harmonic transition-state theory on RPBE//rev-vdW-DF2 run on the reaction MoO(CH3)Cl* → MoO(CH3)* + Cl* on Mo(110) finished: log10(k_f/s⁻¹) at 200 °C = 12.9, log10(k_f/s⁻¹) at 300 °C = 13.0, log10(k_f/s⁻¹) at 400 °C = 13.1, lg(k_rev/s⁻¹) at 300 °C, site-normalised, unit coverages = 8.3
LDA + Kubo-Greenwood on PBEsol geometries run on dinickel silicide (Ni2Si) (Pnma), randomly placed Si atoms on Ni sites, 18% of Ni sites, equivalent to 12.0 per 100 total lattice sites, no thermal vibrations, isotropic average (remark: not checked against measurements; many defects may have changed form on relaxing; a cell changed shape, which a film might not allow) finished: residual resistivity ρ_0 = 87.0 micro-ohm cm, residual resistivity per unit defect concentration = 7.3 μΩ cm per % of sites
r2SCAN meta-GGA run on underdense amorphous InGaZnO4 of density 5.24 g/cm³, O atom (bonded to 2 In and 2 Zn at 2.05 to 2.23 Å), pristine, quenched model 7 (remark: such values missed their lab check; a learned potential made the glass) finished: ¹⁷O C_Q = 6.05 MHz, quadrupolar asymmetry parameter η_Q = 0.44
rev-vdW-DF2//r2SCAN+rVV10 run on amorphous Si3N4 surface with 4.3 NH2 nm⁻² and 4.3 NH nm⁻², full inhibitor layer of octylphosphonic acid (bound by OctPO3H2 + NH2* → PC8H18O3* + NH3), inhibitor coverage 4.3 nm⁻² (molecules), 1.16 nm² cell (remark: r2SCAN+rVV10 missed its lab check on layers' densities and losses; one patch of a glass that a learned potential made; the slab has a lower form) finished: mean per-molecule reaction energy (ΔE) = -1.60 eV, reaction energy of putting back the most weakly held molecule = -1.47 eV
ωB97M-V/SMD//B3LYP-D4 run on reaction of SiF(CH3)2(OSiH3) with H2O in water to give SiF(OH)(CH3)2 and SiH3(OH), 1 mol dm⁻³ in pure water, undissociated forms, no explicit solvent (remark: checked against only a few measurements) finished: ΔG of reaction (25 °C) = 5.1 kJ/mol, electronic energy of reaction = 18.2 kJ/mol
HSE06 hybrid DFT run on o-hafnium dioxide (Pca2_1), C incorporated on the O sublattice complexed with interstitial H (C_O–H_i), most stable geometry for each charge state (remark: not checked against measurements) finished: defect relaxation volume in charge state +1 at E_F = E_VBM = 6.4 Å3, relaxation volume at charge +1, Fermi level at the bottom of the conduction band = 7.8 Å3, gradient of formation energy against tensile biaxial strain, (001) plane, charge +1, p-type limit (E_F at VBM) = -92 meV/%, ∂E_form/∂ε for [100] uniaxial loading with free lateral relaxation, tensile strain positive, charge +1, Fermi energy at the VBM = 9 meV/%
rev-vdW-DF2 run on WCl6 adsorbed on Ru(0001)-(2×2)-O with 0.25 ML O in hcp hollows, coverage 0.99 per nm², reacted: split into WCl4 (on O and Ru) and 2 × Cl (on Ru), 2 W-Cl bonds opened (remark: not checked against measurements) finished: reactive adsorption energy E_ads vs. gas-phase adsorbate (more negative = stronger binding) = -5.45 eV
B2GP-PLYP-D3(BJ)//ωB97X-D3(BJ) run on the gas-phase dissociative ionization e⁻ + Nb(O)Me3 → Nb(O)Me2⁺ + CH3 + 2 e⁻ (remark: not checked against measurements) finished: thermodynamic energy threshold E_thr at 0 K = 10.33 eV
r2SCAN meta-GGA run on amorphous InGaO_x (In/Ga = 1/5), O atom (bonded to 1 In and 2 Ga; 2.97 Å from the defect) at an O vacancy holding two H (charge +2; as one H on metal and a hydroxyl; the missing O was bonded to 3 Ga; nearest metals Ga at 2.0 Å, Ga at 2.2 Å, Ga at 2.6 Å, Ga at 3.2 Å and Ga at 3.4 Å) (remark: not checked against measurements; a learned potential made the glass; without the cell's charged background, about 0.2 eV higher per unit of positive charge; with the core hole its sign may differ) finished: O 1s binding energy shift in the initial-state approximation, relative to the O mean in the pristine film = -0.25 eV, initial-state contribution to the O 1s binding energy shift, referenced to the same atom with no defect present = 0.00 eV
r2SCAN meta-GGA run on amorphous InGaZnO_x (In/Ga/Zn molar ratio 5/1/6), Zn atom (bonded to 4 O; 2.70 Å from the defect) at interstitial H (charge +1; as a hydroxyl; nearest metals Zn at 2.5 Å, In at 2.5 Å, Ga at 2.6 Å, Zn at 2.7 Å and Zn at 3.0 Å) (remark: not checked against measurements; a learned potential made the glass; includes a lasting rearrangement of the glass; without the cell's charged background, about 0.2 eV higher per unit of positive charge; with the core hole its sign may differ) finished: Zn 1s binding energy shift in the initial-state approximation, relative to the Zn mean in the pristine film = 0.10 eV, initial-state contribution to the Zn 1s binding energy shift, referenced to the same atom with no defect present = 0.12 eV
PBEsol on r2SCAN+rVV10 geometries run on rutile TiO2, (110) film at -3% biaxial strain, space group Imma, the ideal rutile cell's axes a ≤ b (remark: this method missed its lab check; functionals give different space groups) finished: optical relative permittivity parallel to a = 6.87, optical dielectric constant along the b axis = 6.87, ε_∞ (E ∥ c) = 8.26
HSE06 hybrid DFT run on Hf substituting for W adjacent to V_S in free-standing monolayer 2H-WS2 finished: stable defect charge q (E_F = midgap) = -1 e, highest stable charge state = 0.00 e, minimum stable defect charge q_min = -2 e
r2SCAN on HSE06 geometries run on 4H-carborundum, Fe incorporated on the Si sublattice (Fe_Si), 4H polytype, charge +2, spin 1, on the hexagonal site of Si, about C3v symmetry, nucleus: Si with 4 C at 1.88 to 1.89 Å, 5.33 Å from the atom with the most spin, mean of 9 alike (remark: may be spin-contaminated) finished: spin-up minus spin-down electron count in the atom's Voronoi cell = 0.001 electrons
r2SCAN+rVV10//rev-vdW-DF2 run on marcasite ruthenium diphosphide (remark: not checked against measurements) finished: harmonic formation enthalpy at 298 K relative to solid Ru and black P = -0.699 eV atom⁻¹
r2SCAN on r2SCAN+rVV10 geometries run on M-phase (P21/c) ZrO2 (-101) film with 8 layers of metal ions and vacuum on both sides, peroxo groups on both surfaces from 1 additional O per 35 Å² on each (remark: not checked against measurements) finished: surface energy per unit area (mean of both faces, relative to the crystal and free O2 at 0 K) = 1.54 J/m2, E_rel w.r.t. monoclinic P21/c bulk and O2(g) at 0 K = 425.1 meV per cation, chemisorption energy per O from O2 as a peroxo species on the bare film (negative when favoured) = 0.165 eV, abs. face-to-face vacuum-level offset = 1.14 eV
HSE06 hybrid DFT run on H_i defect in amorphous In-Ga-Zn oxide, cation ratio In:Ga:Zn = 3:1:1, mean across samples (remark: a learned potential made the glass; not checked against measurements; the RPA puts such levels lower in energy) finished: conduction band minimum minus the (+1/-1) transition level from the lowest formation energy over sites in each charge state (only the hydride included for -1) = -1.15 eV
RPBE//r2SCAN+rVV10 run on fluorinated β-Ga2O3 (010) surface with an F coverage of 11.6 nm⁻², reaction GaBr* + 2 F* → Ga vacancy + GaF2Br(g) at a top Ga atom (originally bonded to 3 F and 2 O), A = 1.37 nm² per surface cell (remark: not checked against measurements; the surface is metastable, as it has a lower form) finished: E_des(etch product) = 2.05 eV
r2SCAN-D4//ωB97X-D3(BJ) run on ZrCl + H channel of gas-phase ZrHCl dissociation (remark: not checked against measurements; a ground state's spin is unsure) finished: BDE at 0 K = 2.97 eV
ωB97M-V//ωB97X-D3(BJ) run on gas-phase dissociation AlH3(SMe2) → AlH2(SMe2) + H (remark: not checked against measurements) finished: BDE at 0 K = 3.74 eV
scalar-relativistic LDA run on an isolated pair of neutral V and As atoms, lowest electronic state found, head-on collision, by centre-of-mass energy (remark: not checked against measurements) finished: r_min at 1000 eV = 0.536 angstrom, r_min at 3000 eV = 0.377 angstrom
r2SCAN+rVV10 run on free-standing (001) slab of polar orthorhombic (Pca21) Hf0.5Zr0.5O2 with 2 cation layers, polar along c, alternating Hf/Zr cation planes, lateral lattice relaxed (areas as cut), bare surfaces named after the polarization direction as cut (remark: not checked against measurements; the film left that phase as it relaxed, and what it became depends on the search) finished: interplanar spacing of cation planes 1 and 2, indexed from the surface the polarization points toward = 2.402 angstrom
HSE06 + transition-state theory with r2SCAN prefactors run on vacant O site in amorphous Ga–Zn oxide (Ga:Zn = 5:1), 174-atom supercell, sample 1 (remark: a learned potential made the glass; not checked against measurements; corrected for the glass's own relaxation; a lower path may be missing) finished: Arrhenius activation energy of the defect diffusivity (q = +2, 100–400 °C) = 1.93 eV, log10 D_0 (cm²/s), q = +2, 100–400 °C = -1.6
r2SCAN+rVV10 run on one Rh atom on a suspended 1H-MoS2 monolayer having a single upper-face S vacancy, with 2% biaxial tensile strain, relaxed adsorption geometry, approach from above, periodic sheet of 80 atoms finished: top filled electronic level, measured from the vacuum level on the side where the atom sits = -5.77 eV, bottom empty electronic level, measured from the vacuum level on the side where the atom sits = -5.25 eV
r2SCAN on r2SCAN+rVV10 geometries run on TiN(111) covered by 2/3 ML O + 1/3 ML OH, both on the N sites that continue the bulk lattice, C atom (bonded to 3 H and N; one of 2 alike) of intact adsorbed HNMe2, coverage 1.08 × 10¹⁴ cm⁻² (remark: an idealized termination; at best metastable, as a reacted form is lower; the hole is probably overscreened in this small cell) finished: Bader atomic charge q(C) in the core-hole final state, hole charge counted = -0.86 e, adsorbate Bader electron gain in the core-hole state (overstates charge transfer) = 0.59